DFT results

## CoGe2 [Cmce]
r2SCAN meta-GGA results
net moment: 0.00 μB per atom

## chalcopyrite zinc tin nitride
r2SCAN meta-GGA results
energy of formation: -0.08 eV per atom

## Ta$_3$YS$_6$ [#182]
r2SCAN+rVV10 results
energy of formation: -1.59 eV per atom

## ordered K$_{0.5}$Na$_{0.5}$MgHF$_2$ [#123]
HSE06 hybrid DFT results
theoretical least direct gap: 6.87 eV